{"compound": "monoclinic ordered Sn0.25Ge0.125Si0.625", "space_group": "Pm", "method": "DFT-PBE", "average volume per atom [A^3/atom]": 24.3}
{"compound": "hexagonal CaFCl", "space_group": "P63/mmc", "system": "(11-20) facet, 3.9 Å film", "method": "HSE06@PBE", "VBM depth below vacuum [eV]": 9.27}
{"compound": "ilmenite-type magnesium titanium trioxide", "method": "DFT-PBE", "computed band gap [eV]": 3.59, "experimental value": "band gap 3.7 eV (298 K)"}
{"compound": "trigonal Ga2NP", "space_group": "P3m1", "system": "Ge atom occupying a P lattice site, 1 in 9", "method": "DFT-PBEsol", "density of electronic states g(E) within roughly 0.4 eV on either side of the Fermi level [states/eV per atom]": 0.114}